Task: estimate the GGA-PBEsol result for an Os-for-Fe substitution (next to 12 Fe and 2 Si) in diiron silicide [P4/mmm] (1/16 substitution) (remark: doubtful).
Answer: M_tot per cell 8 μ_B